crystal & symmetry & functional & atomic volume [Å³/atom] \\
\hline
Mg2Ir2B & Immm & r2SCAN & 14.4 \\
cubic Hg4Al6Te13 & No. 217 & r2SCAN+rVV10 & 37.4 \\